First-principles data

HSE06 run on 3C-SiC in F-43m, #216, H–B complex (H(i)–B(C)), 3C polytype, charge +1, spin 1/2, about C2v symmetry, nucleus: Si with 1 H at 1.72 Å, 3 C at 1.84 to 1.89 Å and 1 B at 2.03 Å, 2.03 Å from the atom with the most spin, mean of 2 alike (remark: probably depends on the cell's size; the isotropic part lacks core polarization) finished: ²⁹Si A-tensor principal component of least magnitude = 12.9 MHz, middle principal silicon-29 HFC value by magnitude = 13.7 MHz, largest-magnitude principal component of A(²⁹Si) = 14.4 MHz